With ωB97X-D3(BJ), we obtain for the (MeCp)Rh(chd) + PH₃ gas-phase protolysis to Rh(PH₂)(chd) + MeCpH (MeCpH: 1-methylcyclopentadiene, chd: 1,3-cyclohexadiene) a Rh-C distance (reacting bond in the first reactant) of 2.20 Å, a Rh-C Mayer bond order (reacting bond in the first reactant) of 1.85, a Hirshfeld charge on the Rh in the first reactant of 0.33 e, a H-P distance (reacting bond in the second reactant) of 1.42 Å and a H-P Mayer bond order (reacting bond in the second reactant) of 0.98.